Simulation summary

| Formula | Case | Theory | Remark | Result |
|---|---|---|---|---|
| bare rutile GeO2(110) | ordered monolayer of the alcohol C4H10O (R-OH → RO* + H*, R = butyl, H* on a surface anion) | optB88-vdW on rev-vdW-DF2 geometries | this kind of calculation missed its lab check; sensitive to the slab's thickness; at one density or more, protons moved, so the layer isn't quite the equation's product | packing density with the lowest energy per molecule (out of 2.8, 3.74 and 4.2) 2.80 molecules/nm² |
| bare rutile SnO2(110) | ordered monolayer of the thiol C11H24S (R-SH → RS* + H*, R = undecyl, H* on a surface anion) | r²SCAN+rVV10 on rev-vdW-DF2 geometries | this kind of calculation missed its lab check; sensitive to the slab's thickness | packing density with the lowest energy per molecule (out of 2.33, 3.11 and 4.66) 2.33 molecules/nm² |
| clean Ag(111) single-crystal surface | ordered monolayer of C6H6O (R-OH → RO* + ½ H2, R = phenyl) | optB88-vdW on rev-vdW-DF2 geometries | this kind of calculation missed its lab check | packing density with the lowest energy per molecule (out of 3.47, 3.97 and 4.63) 4.63 molecules/nm² |
| uncoated AlN(10-10) substrate | ordered monolayer of the thiol C6H5F9S (R-SH → RS* + H*, R = 1H,1H,2H,2H-perfluorohexyl, H* on a surface anion) | rev-vdW-DF2 | this kind of calculation missed its lab check | packing density with the lowest energy per molecule (out of 2.16, 2.59 and 3.24) 2.16 molecules/nm² |
| 4H-SiC(0001), with one OH on each top Si atom | ordered monolayer of the silanetriol C6H8O3Si (O-H* + R-Si(OH)3 → O-Si(OH)2R* + H2O, R = phenyl) | BEEF-vdW on rev-vdW-DF2 geometries | this kind of calculation missed its lab check; on the hexagonally stacked one of this polytype's two terraces; the silanes aren't cross-linked | packing density with the lowest energy per molecule (out of 3.49, 4.07 and 4.88) 3.49 molecules/nm² |
| alpha-phase Al2O3 with a clean exposed (1-102) plane | ordered monolayer of the phosphonic acid C8H19O3P (R-PO(OH)2 → RPO3H* + H*, R = octyl, H* on a surface anion) | BEEF-vdW on rev-vdW-DF2 geometries | this kind of calculation missed its lab check; at one density or more, protons moved, so the layer isn't quite the equation's product | packing density with the lowest energy per molecule (out of 2.74 and 4.11) 2.74 molecules/nm² |
| bare wurtzite ZnO(10-10) | ordered monolayer of the phosphonic acid C2H7O3P (R-PO(OH)2 → RPO3H* + H*, R = ethyl, H* on a surface anion) | r²SCAN+rVV10 on rev-vdW-DF2 geometries | this kind of calculation missed its lab check; at one density or more, a proton has passed between the heads, so the equation gives their average form; at one density or more, protons moved, so the layer isn't quite the equation's product | packing density with the lowest energy per molecule (out of 2.39, 2.98 and 3.98) 2.39 molecules/nm² |
| uncoated RuO2(110) substrate | ordered monolayer of the sulfonic acid C4H10O3S (R-SO3H → RSO3* + H*, R = butyl, H* on a surface anion) | rev-vdW-DF2 | this kind of calculation missed its lab check; r2SCAN+rVV10's magnetism here may be an artefact; at one density or more, not every molecule is bonded to the surface; at one density or more, without spin, though the layer may be magnetic | packing density with the lowest energy per molecule (out of 2.55, 3.4 and 5.1) 2.55 molecules/nm² |
| uncoated GaN(10-10) substrate | ordered monolayer of the carboxylic acid C11H5F17O2 (R-COOH → RCOO* + H*, R = 1H,1H,2H,2H-perfluorodecyl, H* on a surface anion) | rev-vdW-DF2 | this kind of calculation missed its lab check | packing density with the lowest energy per molecule (out of 2.03, 2.43 and 3.04) 3.04 molecules/nm² |
| adsorbate-free anatase TiO2(101) | ordered monolayer of the thiol C7H8S (R-SH → RS* + H*, R = benzyl, H* on a surface anion) | rev-vdW-DF2 | this kind of calculation missed its lab check; at one density or more, protons moved, so the layer isn't quite the equation's product | packing density with the lowest energy per molecule (out of 2.58, 3.45 and 5.17) 2.58 molecules/nm² |
| bare tetragonal SrTiO3(001), SrO-ended | ordered monolayer of the thiol C4H10S (R-SH → RS* + H*, R = butyl, H* on a surface anion) | rev-vdW-DF2 | this kind of calculation missed its lab check; at one density or more, protons moved, so the layer isn't quite the equation's product | packing density with the lowest energy per molecule (out of 3.3 and 4.95) 3.30 molecules/nm² |
| uncoated NiAl(110) substrate | ordered monolayer of the thiol C4H10S (R-SH → RS* + ½ H2, R = butyl) | rev-vdW-DF2 | this kind of calculation missed its lab check | packing density with the lowest energy per molecule (out of 3.46 and 4.33) 4.33 molecules/nm² |
| bare TiN(100) | ordered monolayer of the phosphonic acid C11H25O4P (R-PO(OH)2 → RPO3H* + ½ H2, R = 11-hydroxyundecyl) | optB88-vdW on rev-vdW-DF2 geometries | this kind of calculation missed its lab check | packing density with the lowest energy per molecule (out of 3.2, 3.74 and 4.48) 4.48 molecules/nm² |
| clean Au(111) single-crystal surface | ordered monolayer of the phosphonic acid C6H7O3P (R-PO(OH)2 → RPO3* + H2, R = phenyl) | optB88-vdW on rev-vdW-DF2 geometries | this kind of calculation missed its lab check; without the herringbone reconstruction | packing density with the lowest energy per molecule (out of 3.43, 3.92 and 4.58) 4.58 molecules/nm² |
| clean Cu(110) single-crystal surface | ordered monolayer of the phosphonic acid C8H19O3P (R-PO(OH)2 → RPO3H* + ½ H2, R = octyl) | BEEF-vdW on rev-vdW-DF2 geometries | this kind of calculation missed its lab check | packing density with the lowest energy per molecule (out of 3.19, 3.72 and 4.46) 3.72 molecules/nm² |
| clean Rh(111) single-crystal surface | ordered monolayer of the phosphonic acid C4H11O3P (R-PO(OH)2 → RPO3H* + ½ H2, R = butyl) | BEEF-vdW on rev-vdW-DF2 geometries | this kind of calculation missed its lab check | packing density with the lowest energy per molecule (out of 3.22, 4.02 and 4.6) 3.22 molecules/nm² |